In2AlP2Sb (space group P-3m1, No. 164) | GGA-PBEsol | heat of formation -0.10 eV per atom
Ge3Sb2Se3Te3 (space group R3m, No. 160) | r²SCAN+rVV10 | heat of formation -0.12 eV per atom
Sc2CuAlO5 (space group P3m1, No. 156) | rev-vdW-DF2 | heat of formation -2.74 eV per atom
TaRu5Si4 (space group P4/mmm, No. 123) | MACE-MPA-0 (machine-learned potential) | heat of formation -0.61 eV per atom